{"formula": "oxygen vacancy containing a single hydrogen atom, low-density amorphous InGaZnO4, 5.53 g/cc", "case": "E_F − E_CBM = 0, vs. ½O2 and ½H2", "xc": "DD-PBE0", "remark": "a learned potential made the glass; not checked against measurements", "SD of E_form over sites (charge state +1) [eV]": 0.40}